Relaxed structures from a DFT study of atomic O adsorbed on Ru(0001) precovered with 5.0 O per nm²

They can include metastable forms and reference structures, such as a clean host or a free molecule. Learned potentials proposed many of the starting structures, and made any amorphous part.

A slab (O9Ru100), relaxed in rev-vdW-DF2 with the first 50 atoms held:
109
Lattice="13.5531 0 0 -6.7765 11.7373 0 0 0 20" pbc="T T F"
Ru 0 1.565 6
Ru 2.711 1.565 6
Ru 5.421 1.565 6
Ru 8.132 1.565 6
Ru 10.842 1.565 6
Ru -1.355 3.912 6
Ru 1.355 3.912 6
Ru 4.066 3.912 6
Ru 6.777 3.912 6
Ru 9.487 3.912 6
Ru -2.711 6.26 6
Ru 0 6.26 6
Ru 2.711 6.26 6
Ru 5.421 6.26 6
Ru 8.132 6.26 6
Ru -4.066 8.607 6
Ru -1.355 8.607 6
Ru 1.355 8.607 6
Ru 4.066 8.607 6
Ru 6.776 8.607 6
Ru -5.421 10.955 6
Ru -2.711 10.955 6
Ru 0 10.955 6
Ru 2.711 10.955 6
Ru 5.421 10.955 6
Ru 1.355 0.782 8.138
Ru 4.066 0.782 8.138
Ru 6.777 0.782 8.138
Ru 9.487 0.782 8.138
Ru 12.198 0.782 8.138
Ru 0 3.13 8.138
Ru 2.711 3.13 8.138
Ru 5.421 3.13 8.138
Ru 8.132 3.13 8.138
Ru 10.843 3.13 8.138
Ru -1.355 5.477 8.138
Ru 1.355 5.477 8.138
Ru 4.066 5.477 8.138
Ru 6.777 5.477 8.138
Ru 9.487 5.477 8.138
Ru -2.711 7.825 8.138
Ru 0 7.825 8.138
Ru 2.711 7.825 8.138
Ru 5.421 7.825 8.138
Ru 8.132 7.825 8.138
Ru -4.066 10.172 8.138
Ru -1.355 10.172 8.138
Ru 1.355 10.172 8.138
Ru 4.066 10.172 8.138
Ru 6.777 10.172 8.138
Ru 0.011 1.57 10.247
Ru 2.704 6.258 10.242
Ru 6.779 8.592 10.244
Ru 2.706 1.554 10.271
Ru 5.425 1.569 10.273
Ru 8.135 1.566 10.285
Ru 10.854 1.56 10.299
Ru -1.341 3.914 10.26
Ru 1.344 3.91 10.299
Ru 4.079 3.923 10.279
Ru 6.775 3.902 10.256
Ru 9.491 3.918 10.287
Ru -2.707 6.264 10.264
Ru -0.004 6.252 10.305
Ru 5.413 6.264 10.307
Ru 8.134 6.258 10.279
Ru -4.058 8.593 10.299
Ru -1.361 8.614 10.257
Ru 1.369 8.617 10.341
Ru 4.069 8.596 10.266
Ru 2.716 10.949 10.253
Ru 5.416 10.938 10.313
Ru -5.421 10.967 10.281
Ru -2.692 10.953 10.274
Ru -0.007 10.95 10.262
Ru 4.02 0.791 12.324
Ru 2.737 3.1 12.315
Ru 5.434 3.138 12.338
Ru 8.147 3.124 12.336
Ru 6.769 5.415 12.332
Ru -4.034 10.222 12.325
Ru 1.439 0.717 12.397
Ru 12.202 0.714 12.379
Ru 6.748 0.865 12.388
Ru 9.527 0.87 12.403
Ru 10.752 3.077 12.416
Ru 0.035 3.158 12.447
Ru 4.123 5.414 12.402
Ru 1.319 5.455 12.39
Ru 9.397 5.467 12.388
Ru -2.742 7.849 12.438
Ru 0.029 7.809 12.391
Ru 2.674 7.807 12.446
Ru 5.446 7.812 12.435
Ru 8.172 7.806 12.378
Ru -1.401 10.175 12.435
Ru 1.378 10.191 12.445
Ru 4.07 10.209 12.433
Ru 6.807 10.184 12.373
Ru -1.315 5.434 12.454
O 0.053 1.468 13.577
O -1.444 3.824 13.646
O 2.713 6.125 13.617
O -2.803 6.217 13.604
O 4.06 8.601 13.644
O 6.89 8.635 13.619
O -0.04 11.066 13.604
O -1.3 8.565 13.652
O 2.739 11.082 13.659
